Simulation summary

Compound  Space group  System  Theory  Calculated energy gap [eV]
LiPO2H2  C2/m  sheet, 1 layer  HSE06@PBE  6.81
ordered Sn0.5Ge0.5O2  No. 7  -  r²SCAN+D3(BJ)-ATM  3.16